DFT results

Formula, Symmetry, Case, measured, Method, Remark, Result
SD-Li2NO2P, -, +1% (010) biaxial strain, -, r²SCAN, -, static ε_r 6.4
cubic AgCu2Ge, F-43m, under 6 GPa, -, MS2, -, cell volume per atom 13.4 A^3/atom
Mo4SeTe7, P3m1, -, -, DFT-LDA, -, calculated direct band gap 0.654 eV
rock-salt LiCl, Fm-3m, -, "longitudinal speed of sound = 5.26 km/s (NaCl structure, polycrystal, derived from elastic constants and density, VRH average), transverse speed of sound = 3.052 km/s (rock salt, 295 K, Hill average of measured single-crystal constants, ultrasonic pulse), Debye temperature = 422 K (calorimetric, limit T to 0 K)", GGA-PBE, -, longitudinal sound speed in the polycrystalline material 5.369 km/s; transverse acoustic velocity v_T in polycrystalline form 3.156 km/s; Debye temperature from elastic constants 404.9 K
tetragonal Bi2Ga4PSb, I-42m, under 1.5 GPa, -, GGA-PBEsol, -, ΔV/V -2.663 %
TaNb2CN2, C2, +3.6% biaxial strain in the (100) plane, -, DFT-LDA, -, energy relative to the unstrained structure 51.22 meV per atom; average in-plane stress (tensile positive) 20.02 GPa
GaSbSe3, -, two-dimensional structure, -, GGA-PBE, doubtful, ionization potential (IP) 5.50 eV
WC-type CV, -, "+2% biaxial strain parallel to (0001), zero out-of-plane strain", -, GGA-PBEsol, -, DOS within ~0.2 eV of E_F 0.829 states/eV per atom; mean Fermi speed 2.543 10⁵ m/s; spin polarisation in the vicinity of the Fermi level -7.54 %; largest local spin magnetic moment μ_spin 0.537 μB; energy relative to the unstrained structure 13.31 meV per atom; average in-plane stress (tensile positive) 11.70 GPa
monoclinic AsNb4P3, C2, -, -, GGA-PBE, -, DOS within ~0.4 eV of E_F 0.283 states/eV per atom
Sr3MgPtO6, R-3c, "+1.6% uniaxial strain along [1-100], other dimensions held", -, DFT-LDA, -, mean nearest-neighbour distance 2.142 Å; minimum first-shell coordination distance d_min of Mg 2.142 Å; d_max from Mg to its first coordination shell 2.155 Å
B1 ClNa, -, [111] axis strained uniaxially by +3%, "unstrained ClNa (Fm-3m): band gap = 8.72 eV (from Wannier series limit, n=1 and 2 lines, optical exciton series)", GW (G₀W₀@PBE), -, calculated direct band gap 8.001 eV
PbSi3Ge4, Pm, -, -, HSE, "doubtful: the step to a band edge, which was taken from another method's bands, may not hold here", calculated band gap E_g 0.00 eV
rhombohedral GaS, R-3m, -, GaS (P63/mmc): formation enthalpy = -209.2 kJ/mol (298.15 K), r²SCAN, doubtful: it includes the strain energy of another functional's geometry, ΔH_f -0.79 eV per atom
cubic AuInMnNi, F-43m, -, -, GGA-PBEsol, -, cell parameter a 6.264 Å; crystal density 11.49 g cm⁻³; mean nearest-neighbour distance 2.713 Å; minimum first-shell coordination distance d_min of In 2.713 Å; d_max from In to its first coordination shell 2.713 Å
monoclinic S5Se3Sn4, Cm, -, -, PET-OMat-S (machine-learned potential), -, incompressibility 34 GPa
trigonal As2MgSn, P3m1, -, -, PET-OMAD-S (machine-learned potential), -, elastic tensor component C44 15.43 GPa; ν_H 0.335; longitudinal sound speed in the polycrystalline material 3.891 km/s; transverse acoustic velocity v_T in polycrystalline form 1.940 km/s; Debye temperature from elastic constants 214.3 K